{"compound": "gaseous CoF2⁻", "system": "triplet, anion of: cobalt difluoride", "method": "ωB97X-D3(BJ)", "Co–F distance (center to ligand) [angstrom]": 1.815, "F-Co-F bond angle [°]": 180}
{"compound": "La-substituted wurtzite Ga0.75Sc0.25N (8.33% cation-site substitution)", "system": "stress-free, one quasi-random Ga32Sc12La4N48 cell, uniform polarization reversal through the layered hexagonal structure", "method": "r2SCAN+rVV10", "volume per cation at the transition state [Å^3]": 24.73, "c/a ratio at the saddle point": 1.342, "theoretical bandgap energy (at the transition state) [eV]": 1.7}
{"compound": "gas-phase dissociative electron attachment e⁻ + ZnCl(hfac) → Zn(hfac) + Cl⁻", "system": "hfac: hexafluoroacetylacetonato", "method": "PBE0-D3(BJ)//ωB97X-D3(BJ)", "remark": "not checked against measurements", "thermodynamic threshold energy at 0 K [eV]": 0.87}
{"compound": "perovskite SrTiO3 with 1 Ti replaced by Hf in a supercell of 4 formula units", "system": "(001) film at 0% biaxial strain, space group P1", "method": "GGA-PBEsol", "remark": "not checked against measurements; for one orientation of the dopants", "strain-induced energy change ΔE from the zero-stress state [meV per formula unit]": 1.6, "average in-plane stress (tensile positive) [GPa]": 0.9}
{"compound": "reduced-density amorphous InGaZnO4 (ρ = 5.24 g cm⁻³)", "system": "O atom (bonded to 1 Ga and 2 Zn; to 1 Ga and 3 Zn without the defect; 3.20 Å from the defect) at an O vacancy holding two H (charge 0; as two H on metals; the missing O was bonded to 2 Ga and 1 Zn; nearest metals Zn at 1.7 Å, Ga at 2.0 Å, Ga at 2.7 Å, Zn at 2.8 Å and Zn at 3.5 Å)", "method": "r²SCAN", "remark": "not checked against measurements; a learned potential made the glass; includes a lasting rearrangement of the glass; with the core hole its sign may differ", "initial-state O 1s core-level binding energy shift relative to the O average in the defect-free film [eV]": 0.18, "initial-state chemical shift of the O 1s XPS binding energy from the same atom's defect-free value [eV]": -0.22}
{"compound": "neutral Mn atom interacting with a neutral Os atom in vacuum", "system": "lowest electronic state found, relative to the separate atoms", "method": "scalar-relativistic LDA", "remark": "not checked against measurements; lacks spin-orbit coupling, which matters here", "pair interaction energy at an interatomic distance of 1.6 Å [eV]": -1.209, "pair interaction energy at an interatomic distance of 1.8 Å [eV]": -3.789, "pair interaction energy at an interatomic distance of 2 Å [eV]": -3.735}
{"compound": "clean (110) surface of molybdenum", "system": "O atom (in C8H10O2Ru; bonded to C, and to 2 Mo of the surface; one of 2 alike) of the adsorbed product of the step Ru(dmbd)(CO)3 → Ru(dmbd)(CO)2* + CO* (dmbd = 2,3-dimethylbutadiene), coverage 0.89 per nm²", "method": "RPBE ΔSCF on r2SCAN+rVV10 geometries", "remark": "not checked against measurements; the product may have lower forms", "E_B(O 1s) + φ(adsorbate-free surface) − E_B(O 1s of gaseous Ru(dmbd)(CO)3, site bonded to C) [eV]": -3.26}
{"compound": "a-HfO2 with a surface OH coverage of 6.7 per nm²", "system": "inhibitor layer of 1,2-ethanedithiol (bound by ethanedithiol + OH* → C2H5S2* + H2O), 1.19 nm² cell", "method": "rev-vdW-DF2//r2SCAN+rVV10", "remark": "r2SCAN+rVV10 missed its lab check on layers' densities and losses; one patch of a glass that a learned potential made; the full layer is unfavourable at 200 °C and 100 Pa", "saturation coverage, until sites run out or further molecules gain over 0.7 eV less than the first [molecules per nm²]": 3.3}
{"compound": "(0001)-oriented wurtzite Al0.67Sc0.33N between short-circuited cobalt-terminated CoAl(001) electrodes", "system": "8 cation planes thick, ordered alloy with zigzag chains of the rarer cation, CsCl-type CoAl strained to fit the film, abrupt single-domain model, at the interface that the polarization points away from", "method": "r2SCAN+rVV10", "remark": "not checked against measurements", "area-normalised count of contacts from film scandium to electrode cobalt [per nm²]": 12.1, "min. contact length (film Sc to electrode Co) [angstrom]": 2.59, "mean contact distance between the film's scandium and the electrode's cobalt atoms [angstrom]": 2.96, "area-normalised count of contacts from film scandium to electrode aluminum [per nm²]": 1.2, "min. contact length (film Sc to electrode Al) [angstrom]": 3.44, "mean contact distance between the film's scandium and the electrode's aluminum atoms [angstrom]": 3.44}
{"compound": "hexagonal ScCuGe (scandium copper germanide)", "space_group": "P-62m", "system": "r2SCAN structure", "method": "HSE06 + Boltzmann transport with a constant mean free path", "remark": "not checked against measurements", "transverse orbital magnetoresistance ratio averaged over three axes for field times mean free path of 100 T nm [%]": 1.1, "transverse orbital magnetoresistance ratio averaged over three axes for field times mean free path of 1000 T nm [%]": 70, "longitudinal orbital MR ratio [ρ(B) − ρ(0)]/ρ(0) at Bℓ = 100 T nm, three-axis mean [%]": 0.32, "longitudinal orbital MR ratio [ρ(B) − ρ(0)]/ρ(0) at Bℓ = 1000 T nm, three-axis mean [%]": 10}
{"compound": "amorphous indium gallium zinc oxide with an atomic ratio of In:Ga:Zn = 1:4:1", "system": "Ga atom (bonded to 4 O at 1.80 to 1.94 Å), defect-free, quenched sample 2", "method": "r2SCAN with semicore states", "remark": "such values missed their lab check; a learned potential made the glass; the sign means little, as η is near 1", "C_Q (e²qQ/h) of ⁷¹Ga [MHz]": 24.9}
{"compound": "amorphous indium gallium zinc oxide with an atomic ratio of In:Ga:Zn = 1:3:2", "system": "O atom (bonded to 2 Ga and 1 Zn at 1.82 to 1.99 Å), defect-free, quenched sample 4", "method": "HSE06 on r2SCAN geometries", "remark": "such values missed their lab check; a learned potential made the glass", "¹⁷O quadrupolar coupling constant C_Q [MHz]": 5.49}
{"compound": "single molybdenum adatom on Cu(111) whose surface layer is a quarter Zn", "method": "GGA-PBEsol", "remark": "the same calculation in r2SCAN+rVV10 missed its lab check on metal adatoms; the added element's arrangement is assumed", "adatom adsorption energy, E_ads = E(slab+atom) − E(slab) − E(atom) [eV]": -2.941}
{"compound": "initially bare Si0.5Ge0.5(100), with buckled dimers (p(2×2)), after adsorbing 4.9 HF per nm²", "system": "removal of one surface atom as GeF4(g), 1.23 nm² cell", "method": "RPBE//r2SCAN+rVV10", "remark": "not checked against measurements; a rebuilt layer, which a real surface needn't reach; an upper bound; one random arrangement of the alloy", "removal energy at the easiest site found, with any ligands taken from the surface [eV]": 8.79}
{"compound": "amorphous HfOF2 model", "system": "ligand transfer F* + SiCl4 → Cl* + SiFCl3, which hands Cl to a top Hf atom (originally bonded to 6 F), 1.39 nm² cell", "method": "ωB97M-V//r2SCAN+rVV10", "remark": "not checked against measurements; one site of one small amorphous model", "E_ads before reaction (negative = bound) [eV]": -0.71, "ΔE_rxn (separated reactants → separated products) [eV]": -0.16, "energy of reaction from the isolated reactants to the adsorbed products, without desorption [eV]": -0.57, "energy to desorb the gaseous product [eV]": 0.41, "reaction energy from the separated reactants to the separated products, in the surface's lowest form found [eV]": -0.27}
{"compound": "P substituting for Si at the (211) twin boundary in C11b MoSi2", "system": "one solute atom per 0.85 nm²", "method": "r²SCAN", "remark": "not checked against measurements", "energy change on moving the solute from a substitutional site in bulk MoSi2 to the most stable segregation site [eV]": -0.40}
{"compound": "cubic NiSi2 (nickel silicide)", "space_group": "Fm-3m", "system": "freestanding 2.87 nm thick membrane with (100) surface orientation, made, 21 atomic layers, both faces Si-terminated", "method": "r²SCAN", "remark": "not checked against measurements", "E − E_bulk per atom (0 K, μ of excess atoms set to that of diamond-cubic Si) [eV atom⁻¹]": 0.093, "nominal-area surface energy γ (0 K, excess atoms at the chemical potential of bulk Si in the diamond structure) [J/m2]": 1.65}
{"compound": "BF3 on an a-Al2O3 slab with a surface density of 7.2 F per nm²", "system": "coverage 0.90 per nm², intact", "method": "RPBE-D3//r2SCAN+rVV10", "remark": "not checked against measurements; one small patch, and a learned potential made the glass; the surface is metastable, as it has a lower form; a bond of the surface opens", "binding energy to the surface (negative if bound) [eV]": -1.02}
{"compound": "S at the Cu(111)/N-terminated wurtzite AlN(000-1) coincidence interface", "system": "one solute atom per 0.72 nm², matched at 13:9 surface cells, rotated by 13.9°, AlN strained by -2.2% and -2.2%", "method": "RPBE", "remark": "the same calculation in r2SCAN missed its lab check; an idealized interface, with no sites tried inside the AlN; the fracture surfaces are metastable; the conductor would break within itself first", "free-surface minus interface segregation energy per solute atom (Rice-Wang, negative = embrittling), with the solute on the Cu fracture surface [eV]": -1.26}
{"compound": "the gas-phase reaction AlMe2(SiH3) → AlMe2 + SiH3", "method": "a collision-limit estimate on r2SCAN-D4//PBE0-D3(BJ)", "remark": "not checked against measurements", "log10 of an upper bound on the high-pressure rate constant in s⁻¹ at 200 °C": -13.3, "log10 of an upper bound on the high-pressure rate constant in s⁻¹ at 300 °C": -8.0, "log10 of an upper bound on the high-pressure rate constant in s⁻¹ at 400 °C": -4.3}
{"compound": "(001) face of bare monoclinic WO3", "system": "ordered monolayer of the phosphonic acid C11H25O3P (R-PO(OH)2 → RPO3H* + H*, R = undecyl, H* on a surface anion)", "method": "BEEF-vdW on rev-vdW-DF2 geometries", "remark": "not checked against measurements; a small difference, which magnifies errors; at one density or more, protons moved, so the layer isn't quite the equation's product", "reaction energy ΔE_r per molecule inserted into the monolayer (from 1.84 to 3.69 molecules/nm², negative if downhill) [eV]": -1.7}
{"compound": "Ru(CO)2 on O-precovered Ru(0001) (9.8 O/nm²)", "system": "1.02 nm² cell", "method": "optB88-vdW//rev-vdW-DF2", "remark": "the same calculation in rev-vdW-DF2 missed its lab check on clean surfaces", "ΔE_form (ref. Ru(s), CH4(g), H2O(g), H2(g)) [eV]": 3.52, "shift in adsorption energy vs. the clean surface (positive if weaker) [eV]": 0.82}
{"compound": "β-Si3N4(0001) with 6.0 NH2 and 6.0 NH per nm²", "system": "Hf atom (in C6H16HfN2; bonded to 2 N, and to 3 N of the surface) of the adsorbed product of the step N-H* + N-Hf(NEtMe)3* → (N)2Hf(NEtMe)2* + HNEtMe (earlier: Hf(NEtMe)4 binds at N-H and loses NEtMe as HNEtMe), coverage 0.67 per nm²", "method": "r2SCAN ΔSCF on r2SCAN+rVV10 geometries", "remark": "not checked against measurements; the product may have lower forms; less sure for a transition metal in a compound", "ΔBE(Hf 4f7/2) vs. Hf bonded to 4 N in Hf(NEtMe)4(g) [eV]": -0.90, "initial-state part of the Hf 4f7/2 shift (relative to Hf bonded to 4 N in gaseous Hf(NEtMe)4) [eV]": -0.07, "final-state (screening) part of the Hf 4f7/2 shift (relative to Hf bonded to 4 N in gaseous Hf(NEtMe)4) [eV]": -0.83}
{"compound": "neutral Li atom interacting with a neutral Mo atom in vacuum", "system": "lowest electronic state found", "method": "scalar-relativistic r2SCAN", "energy of the next electron configuration found above the lowest at 1.1 Å separation [eV]": 0.02, "energy of the next electron configuration found above the lowest at 1.2 Å separation [eV]": 0.20, "energy of the next electron configuration found above the lowest at 1.3 Å separation [eV]": 0.33, "energy of the next electron configuration found above the lowest at 1.4 Å separation [eV]": 0.24, "energy of the next electron configuration found above the lowest at 1.5 Å separation [eV]": 0.21, "energy of the next electron configuration found above the lowest at 1.6 Å separation [eV]": 0.03}